{"formula": "In2Al4P3As3", "sg": "P3m1", "xc": "DFT-PBEsol", "mean electron effective mass [m_e]": 0.36}
{"formula": "Ba4Hf3SnO12", "sg": "P4/mmm", "xc": "DFT-r2SCAN", "mean electron effective mass [m_e]": 0.59}
{"formula": "La₃CuSiSe₇", "sg": "P6₃, no. 173", "xc": "DFT-PBEsol", "mean electron effective mass [m_e]": 0.67}
{"formula": "Ba2Bi2O7", "sg": "C2/m", "xc": "DFT-PBEsol", "mean electron effective mass [m_e]": 0.55}
{"formula": "BaSCl", "sg": "C2/m, no. 12", "xc": "DFT-r2SCAN", "mean electron effective mass [m_e]": 0.90}
{"formula": "tungsten(IV) selenide", "sg": "P6̄m2, no. 187", "case": "at 1 gigapascals", "xc": "GFN1-xTB (tight binding)", "mean electron effective mass [m_e]": 0.57}
{"formula": "Sn₆H₁₄O₅", "sg": "C2, no. 5", "case": "at 3 gigapascals", "xc": "r2SCAN+D3(BJ)", "mean electron effective mass [m_e]": 0.56}
{"formula": "ZrPt₂Se₆", "sg": "C2/m, no. 12", "case": "+2.4% biaxial strain parallel to (001)", "xc": "rev-vdW-DF2", "remark": "doubtful: the gap is so narrow that the bands may be inverted", "mean electron effective mass [m_e]": 0.54}
{"formula": "MgCu₂SiS₂Se₂", "sg": "C2, no. 5", "xc": "DFT (LDA)", "mean electron effective mass [m_e]": 0.18}
{"formula": "Ga₂AlB₂As₅", "sg": "Cm, no. 8", "case": "under biaxial strain of +1% in the (010) plane, other dimensions fixed", "xc": "DFT-PBEsol", "remark": "doubtful: the gap is so narrow that the bands may be inverted", "mean electron effective mass [m_e]": 0.32}
{"formula": "sodium hydroselenide", "sg": "Ama2, no. 40", "xc": "HSE06+D3(BJ)", "mean electron effective mass [m_e]": 0.32}
{"formula": "PbCd2ZnSe4", "sg": "P1", "xc": "SCAN", "mean electron effective mass [m_e]": 0.37}